14H-silicon carbide [P3m1], +1.5% (10-10) biaxial strain, out-of-plane dimension fixed by DFT-PBE -> electron effective mass m* 0.47 m₀; vs observed: unstrained SiC (phase not stated): electron mass = 0.6 m_e (mean value)